First-principles data

Crystal & Symmetry & System & Method & Remark & Energy of formation [eV/atom] \\
\hline
Ba2SrTi3O9 & Cm & - & vdW-DF-C09 & - & -3.53 \\
Ru$_{2}$CuAl$_{6}$ & C2/m & C2/m order & OFR2 & doubtful: it includes the strain energy of another functional's geometry & -0.28 \\
Hf$_{2}$Ti$_{2}$SSe$_{7}$ & P3m1 & - & DFT-LDA & doubtful: it includes the strain energy of another functional's geometry & -1.26 \\
In5AgSeS7 & R3m & - & TPSS & doubtful: it includes the strain energy of another functional's geometry & -0.53 \\